DFT results

With DFT (r2SCAN), we obtain for SnRhTe [Pbca] a total magnetic moment per atom of 0.00 μB per atom.
With DFT (r2SCAN), we obtain for Sc7ZrB24O48 [P1] (remark: the magnetic order is undecided) a largest local moment of 0.36 Bohr magnetons, a spontaneous magnetization of 0.01 T and a ferromagnetic stabilization energy relative to the lowest competing magnetic order of 0.0 meV per magnetic atom.
Calculations on the (001) La₂BaO₂ surface [I4/mmm] with DFT (r2SCAN) yield a H adsorption energy (r2SCAN) of -0.85 eV.
Calculations on SnCu₃S₄ [I4̄2m] with HSE06+D3 yield a density ρ of 4.87 g/cm3. In the lab, it shows a density of 4.56 g/cm³ (kuramite).
Calculations on the (101̄0) IrRu₂O₆ surface [P321] with DFT (r2SCAN) yield a surface energy σ of 1.56 J m⁻².
With DFT (r2SCAN), we obtain for Au₂Pd₃Sc [Cmmm] a shear modulus of 57 GPa and a Young's modulus of 152 GPa.
With r²SCAN+rVV10, harmonic, we obtain for Cu₁₅Te₈ [P3m1] (element: Cu) a frequency of the lowest-lying optic mode at the Brillouin-zone centre (r²SCAN, imaginary taken as negative) of 39 cm⁻¹, a r2SCAN frequency of the highest-lying Γ phonon before the LO-TO correction of 214 cm⁻¹, a r2SCAN frequency of the softest cell-doubling mode (imaginary shown as negative) of 28 cm⁻¹, a largest-magnitude imaginary frequency in the r2SCAN phonon spectrum (shown as negative, 0 if none) of 0 cm⁻¹, a highest r2SCAN phonon frequency of 215 cm⁻¹ and a mode-averaged phonon frequency ω_avg from the r2SCAN meta-GGA of 120 cm⁻¹.
Calculations on the (112) surface of TiPt2Cu [I4/mmm] with DFT (r2SCAN) yield a r2SCAN-calculated adsorption energy E_ads for OH of -1.14 eV, a r2SCAN-calculated adsorption energy E_ads for OOH of 2.51 eV and a r2SCAN adsorption energy difference (OH minus OOH) of -3.643 eV.